First-principles data

Formula	Space group	Method	Remark	Longitudinal wave speed cL in a polycrystal [km/s]	Transverse acoustic velocity vT in polycrystalline form [km/s]	θD^el [K]
Nb3WNi2Al6	R3m	PBEsol	-	6.897	4.130	560.0
LiAuTe	F-43m	PET-MAD-S 1.6 (machine-learned potential)	-	3.141	1.502	178.2
ScHfMo4	F-43m	PET-OMat-S (machine-learned potential)	-	5.171	2.382	304.2
Ta4Pd3Pt3	Cmmm	PBEsol	-	4.598	2.347	312.9
Sc2Ru3Ga	Cmmm	PBEsol	-	5.605	2.862	387.4
Ca2TaNbO7	Cm	PBEsol	-	5.494	2.623	349.7
Pt7Ga	Fm-3m	PBEsol	-	4.255	1.873	255.8
Mg4Te3S	Cm	PBEsol	-	3.952	1.853	199.3
Sr4Pd3PtAs4	C2	PBEsol	-	4.181	2.185	257.1
Pd7PtB4	Cm	PBEsol	-	4.974	2.114	306.9
TiNbGe	Pmmn	PBEsol	-	5.649	2.781	364.5
MgRhPdZn	F-43m	PET-MAD-S 1.6 (machine-learned potential)	-	5.040	2.745	376.4
Ag3SO4F	P-43m	SevenNet-0 (machine-learned potential)	-	3.196	0.641	89.14
Nb2IrPt5	I4/mmm	PBEsol	-	4.923	2.514	338.0
HfTaW4	Cmmm	PBEsol	-	4.677	2.474	322.6
Al4SbBi3	P-43m	PET-OMAD-S (machine-learned potential)	-	3.537	2.061	216.0
MgZnGe2As4	I-4	PBEsol	-	4.671	2.551	295.8
Zr3TiC	Pm-3m	SevenNet-l3i5 (machine-learned potential)	-	5.851	2.764	345.1
Ca3In2Al	Cmmm	PBEsol	-	4.180	2.375	263.8
BaSr3Li3AgAs4	Cm	r2SCAN	-	4.421	2.720	306.0
LiAgAlGaS4	I-4	vdW-DF2	-	4.944	2.604	308.9
Ca4RuIr3Ga2Si2	Fmm2	PBEsol	-	4.356	2.574	312.4
Zr2Zn2Al3In	Fmmm	PBEsol	-	5.875	3.549	452.1
Mg3BeP2N6	P1	r2SCAN	-	10.04	5.758	884.3
CaAlGaTe4	Ama2	PBEsol	-	3.220	1.835	194.8
Y3MgPt4Sb4	P-43m	PBEsol	-	4.223	2.225	261.6
ZrTiMoCu	F-43m	EAM (force field)	-	5.120	2.521	329.6
Hf3Zr3C	P1	PBEsol	-	4.484	2.477	302.8
Ti2GaN	R-3m	PBEsol	-	7.208	4.199	594.5
SrAl2TeSe3	Aem2	PBEsol	-	3.593	2.068	226.5
La2Ti4PdRh3	Amm2	PBEsol	doubtful: it relaxed to a cell whose proportions differ from the given one's by over 8%	4.667	2.087	260.3
Zn3Se2O	Cmc2_1	PBEsol	-	4.713	2.363	300.7